DFT results

Within r2SCAN, Ba2NiRhIn6 in R-3m is found to have a calculated band gap of 0.0 eV.
Within r2SCAN+rVV10, BaBr6K2Mg in P21/c is found to have a magnitude of the Ba quadrupole coupling constant of 6.95 MHz, a highest Ba NQR frequency of 3.90 MHz, an EFG tensor eigenvalue Vzz for Mg of 0.23 ×10²¹ V/m², an EFG asymmetry (Mg) of 0.93, a magnitude of the Mg quadrupole coupling constant of 1.09 MHz and a highest Mg NQR frequency of 0.291 MHz.
Cr5GeV6 in Immm was studied in r2SCAN, where its D(EF) equals 0.75 per eV per atom.
Within r2SCAN, Cu2Ga3Mg2 in C2/m is found to have a real part of the dielectric constant at a wavelength of 633 nm of -14 and an imaginary relative permittivity (2nk) at 633 nm of 29.
MgMn2O8V2 in Amm2 was studied in r2SCAN+U, where its energy above the ground-state hull equals 67 meV atom⁻¹ and its crystallographic density Dx equals 3.74 g cm⁻³.
Within r2SCAN, GeSnY2Zn in Pmmn is found to have a mean atoms-in-molecules (AIM) basin volume for Y of 17.2 Å³, a mean atoms-in-molecules (AIM) basin volume for Zn of 18.5 Å³, a mean atoms-in-molecules (AIM) basin volume for Sn of 35.1 Å³ and a mean atoms-in-molecules (AIM) basin volume for Ge of 34.0 Å³.
Within r2SCAN, Hf3MoV8 in R3m is found to have a net spin magnetisation including spin-orbit coupling of 3.09 μB per formula unit.
Within r2SCAN, lithium monouranate in Pnma is found to have a U 6d electron count per atom (filled states) of 1.7, a centroid of the occupied U 6d PDOS (E_VBM = 0) of -3.22 eV, a U 5f electron count per atom (filled states) of 2.5, a centroid of the occupied U 5f PDOS (E_VBM = 0) of -1.76 eV, an O 2p electron count per atom (filled states) of 4.7 and a centroid of the occupied O 2p PDOS (E_VBM = 0) of -2.06 eV.
Within r2SCAN, IO5Sr2 in C2 is found to have a nearest-neighbour I–O distance of 1.83 Å and a nearest-neighbour Sr–O distance of 2.43 Å.
HfMnAl2 in P4/mmm was studied in r2SCAN, where its magnetic moment equals 0.0 Bohr magnetons per atom.
Within r2SCAN, Ag3S6Sr2U in C2/m is found to have an E_form of -1.3 eV per atom.
Within r2SCAN, BaPt4Ge4 in I4/m is found to have a Ge 4p electron count per atom (filled states) of 2.8 and a DOS-weighted average of E − EF over occupied Ge 4p states of -4.46 eV.
F6NaPbRb in P312 was studied in r2SCAN, where its r2SCAN-calculated gap in the absence of spin-orbit effects equals 4.57 eV.
Rh4Sn4Sr3 in I-43m was studied in r2SCAN, where its Sr 4d partial density of states at the Fermi level per eV per Sr atom equals 0.34, its Rh 4d partial density of states at the Fermi level per eV per Rh atom equals 0.46, its Sn 5s partial density of states at the Fermi level per eV per Sn atom equals 0.049 and its Sn 5p partial density of states at the Fermi level per eV per Sn atom equals 0.35.
F6KNa2V in P21/c was studied in r2SCAN+U shifted to the HSE06 gap, where its refractive index approximately perpendicular to (001) at a wavelength of 589 nm equals 1.41, its refractive index nb at 589 nm equals 1.41 and its refractive index at 589 nm in a direction 4° from the a axis equals 1.42.
Within HSE06, C5H7Cl2N5O in Pnma is found to have a calculated band gap of 4.4 eV.
C2MnS4Ta4 in P2/m was studied in r2SCAN, where its mean atoms-in-molecules (AIM) basin volume for Mn equals 10.9 Å³, its mean atoms-in-molecules (AIM) basin volume for Ta equals 11.7 Å³, its mean atoms-in-molecules (AIM) basin volume for C equals 11.8 Å³ and its mean atoms-in-molecules (AIM) basin volume for S equals 21.9 Å³.
Within r2SCAN, RaCuScS3 in Cmcm is found to have a density of states effective mass for electrons of 0.76 m_0, an effective density of states in the conduction band at 300 K of 1.7e+19 cm^-3, an energy offset of the second conduction band from the first of 0.32 eV, an effective mass of holes of 0.87 m_0, a valence-band density-of-states effective mass of 1.0 m_0 and a hole effective density of states (Nv) at 300 K of 2.7e+19 cm^-3.
FeGa6La in P4/mmm was studied in r2SCAN, where its E_form equals -0.4 eV per atom.
B18ClLi7 in Amm2 was studied in r2SCAN, where its energy offset between the first and second valence bands equals 0.00 eV.
Within r2SCAN, AuGa8Y2 in P4/mmm is found to have an Im ε_inter at ħω = 0.5 eV of 130, an Im ε_inter at ħω = 0.75 eV of 69, an Im ε_inter at ħω = 1 eV of 44, an Im ε_inter at ħω = 1.25 eV of 36, an Im ε_inter at ħω = 1.5 eV of 32 and an Im ε_inter at ħω = 2 eV of 31.
Within r2SCAN, Sc3Se2Sn in Immm is found to have an average imaginary part of the interband relative permittivity (800–2500 nm) of 10.
Bi3CsS5 in Pnma was studied in r2SCAN+rVV10, where its energy above the ground-state hull equals 0.0 meV atom⁻¹, its cohesive energy equals 3.34 eV per atom, its crystallographic density Dx equals 5.88 g cm⁻³ and its energy of formation including the spin-orbit interaction equals -0.585 eV per atom.
Ni3O16P4Sn in Pm was studied in r2SCAN+U, where its elastic constant C44 equals 57.2 GPa, its elastic constant C55 equals 52.7 GPa, its elastic constant C66 equals 41.1 GPa, its elastic constant C15 equals -1.1 GPa, its elastic constant C25 equals 1.9 GPa and its elastic constant C35 equals -0.9 GPa.